HSE06 gives CsDyS₂ (space group #194) a DOS within ~0.2 eV of E_F of 0.730 states/eV per atom, an electron spin polarization in an energy window around E_F of -100 % and a largest on-site spin moment of 4.908 Bohr magnetons.

HSE06 predicts that famatinite-type Cu₃AsSe₄ (+1.6% uniaxial deformation along [001], cell otherwise fixed) (remark: doubtful) has a calculated minimum direct energy gap of 0.362 eV. When unstrained Cu3AsSe4 (I-42m) is measured, the band gap is 0.88 eV (298 K).

PET-MAD-S 1.6 (machine-learned potential) predicts that NaTlI2 (space group R3m) has a V/N of 39 Å^3/atom.

HSE06 gives CsAgC2 (space group P42/mmc) (remark: doubtful: it includes the strain energy of another functional's geometry) an enthalpy of formation of 0.3 eV per atom.

PET-MAD-S 1.6 (machine-learned potential) gives RbIr₂As₂ (space group #139) (remark: without LO-TO splitting) an ω_max(Γ) of 265 cm⁻¹.

HSE06+D3(BJ) gives alpha-arsenic (-1% strain applied along the [11-20] axis) a frequency of the lowest Γ-point optical mode (negative values denote imaginary frequencies) of 192.0 cm⁻¹.

r2SCAN+D3(BJ) predicts that LiScI4 (space group P2/m) (remark: without LO-TO splitting) has an ω_max(Γ) of 280 cm⁻¹.

PBEsol predicts that W₂ZrTiN₄ (space group #156) has a stiffness matrix element C33 of 567.7 GPa, a stiffness matrix element C44 of 98.66 GPa, a Voigt-Reuss-Hill Poisson ratio ν_VRH of 0.304, a longitudinal sound velocity v_l (polycrystalline) of 6.718 km/s, a transverse elastic wave velocity in the polycrystal of 3.567 km/s and a Θ_D (elastic) of 546.9 K.

PET-MAD-S 1.6+D3(BJ) (machine-learned potential) gives In8P4As3Sb (space group P3m1) a bulk modulus B_0 of 60 GPa.

AM05 predicts that AsGa₂Al₂N₅ (space group #160) has a DOS within ~0.2 eV of E_F of 0.485 states/eV per atom.

r2SCAN+rVV10 gives Ba3SnO (space group Imma) an enthalpy of formation of -1.7 eV per atom.

PBEsol+SOC predicts that SnZnS₂ (space group #5) has a calculated E_gap of 0.4 eV.

PBEsol gives Nb₃Ga (space group #59) an enthalpy of formation of -0.1 eV per atom.

r2SCAN gives AuMgCuZn (space group #216) an enthalpy of formation of -0.2 eV per atom.

PET-MAD-S 1.6 (machine-learned potential) gives Cd₃Zn₃Se₅Te (space group #156) a bulk modulus B_0 of 51 GPa.

r2SCAN predicts that NiPt2Fe (space group P4/mmm) has a magnetization M of 1.3 μ_B/atom.